Calculated properties

r2SCAN+U predicts that NiSbAsO6 (P-31c, trigonal) (calculated at 600 K) has a 50% thermal conductivity accumulation frequency of 81 cm-1 and a 90% thermal conductivity accumulation frequency of 261 cm-1. DFT-r2SCAN gives calcium selenate (CaSeO4) (Cmce, orthorhombic) a Raman shift Δν̃ of the most intense peak of 868 cm-1, a percentage contribution of the strongest mode to the total integrated Raman intensity of 42, a Raman efficiency of the strongest peak of 190 ×10⁻⁹ per cm per sr, a spectrally integrated Raman efficiency (all bands) of 460 ×10⁻⁹ per cm per sr and an average electronic contribution to the dielectric constant of 2.84. r2SCAN+U gives ZnFeP2O7 (P-1, triclinic) a vibrational free energy at 50 K of 89 meV atom⁻¹, a vibrational free energy at 100 K of 88 meV atom⁻¹, a vibrational free energy at 200 K of 80 meV atom⁻¹, a vibrational free energy at 298 K of 66 meV atom⁻¹, a vibrational free energy at 600 K of -10 meV atom⁻¹ and a vibrational free energy at 1000 K of -162 meV atom⁻¹. r2SCAN+SOC gives holes in TlSe-type InGaSe2 (I4/mcm, tetragonal) (remark: The undoped crystal's own electrons and holes change the coefficient by 10 μV/K or more up to 10²⁰ per cm³ at 300 K, up to 10²⁰ at 600 K and up to 10²⁰ at 900 K, and the second set's often at heavier doping and lower temperature too. Those values hang on the overlap, and on giving electrons and holes the same relaxation time. r2SCAN can close a real gap. HSE06 gives these bands a gap of 0.10 eV) a thermoelectric power (TEP) at 600 K with doping of 1e+18 per cubic centimetre of 19 μV K⁻¹, a thermoelectric power (TEP) at 600 K with doping of 1e+19 per cubic centimetre of 30 μV K⁻¹, a thermoelectric power (TEP) at 600 K with doping of 1e+20 per cubic centimetre of 95 μV K⁻¹ and a thermoelectric power (TEP) at 600 K with doping of 1e+21 per cubic centimetre of 41 μV K⁻¹. r2SCAN and r2SCAN+rVV10 gives InSbSe (Cm, monoclinic) an electronic contribution to the dielectric constant of 7.70, an ionic contribution to the dielectric constant of 1.95, a n of 2.77, a birefringence δ of 0.372, a sub-bandgap reflectance of 0.221 and an electronic part of the polarisability (αel) of 16.6 Å³ per formula unit. DFT-r2SCAN gives Nd3GaO6 (Cmc21, orthorhombic) a static relative permittivity of 14.2. r2SCAN+U predicts that Be3Mn4Si3O12Se (P-43n) (at 600 K) has a median mean free path of heat-carrying phonons of 77 nm, a median group velocity of heat-carrying phonons of 3.1 km/s and a median relaxation time of heat-carrying phonons of 15 ps. HSE06+SOC gives holes in BaYAgTe3 (Cmcm) a thermoelectric power (TEP) at 900 K with doping of 1e+18 per cubic centimetre of 560 μV K⁻¹, a thermoelectric power (TEP) at 900 K with doping of 1e+19 per cubic centimetre of 368 μV K⁻¹, a thermoelectric power (TEP) at 900 K with doping of 1e+20 per cubic centimetre of 194 μV K⁻¹ and a thermoelectric power (TEP) at 900 K with doping of 1e+21 per cubic centimetre of 61 μV K⁻¹. DFT-HSE06 gives Li2SeO4·H2O (P21, monoclinic) an electronic contribution to the dielectric constant of 2.29, a n of 1.51, a birefringence δ of 0.036, a sub-bandgap reflectance of 0.042 and an electronic part of the polarisability (αel) of 8.01 Å³ per formula unit. r2SCAN+U+rVV10 and HSE06 predicts that C4H6Mn2O6 (P21/c, monoclinic) has a static relative permittivity of 6.0. DFT-r2SCAN gives PdAs2O6 (P-31m) (at 300 K) a lattice thermal conductivity of 21 W/mK, an isotopically pure κph of 21 W/mK, a lattice thermal conductivity of a polycrystal with 100 nm grains of 12 W/mK, a thermal diffusivity α (lattice only) of 7.8 mm²/s, an isochoric volumetric heat capacity of 2.72 MJ/(m³ K) and a Cv-weighted anharmonic phonon linewidth as % of frequency of 0.79. DFT-r2SCAN predicts that Cu2HgSnSeS3 (Cm) has a N(EF) including spin-orbit coupling of 0.004 per eV per atom.